We ran scalar-relativistic r2SCAN on a free pair of neutral yttrium and ruthenium atoms (lowest state found, head-on (180° c.m. scattering), c.m. energies) (remark: not checked against measurements) and found that its distance of closest approach (at 1 eV) is 1.649 Å, its distance of closest approach (at 3 eV) is 1.601 Å, its distance of closest approach (at 10 eV) is 1.493 Å, its distance of closest approach (at 30 eV) is 1.335 Å, its distance of closest approach (at 100 eV) is 1.115 Å and its distance of closest approach (at 300 eV) is 0.903 Å.
When an isolated pair of neutral Tc and Pd atoms (lowest electronic state found, head-on collision, by centre-of-mass energy) is calculated with scalar-relativistic LDA (remark: not checked against measurements), the distance of closest approach (at 1000 eV) is 0.689 Å and the distance of closest approach (at 3000 eV) is 0.4903 Å.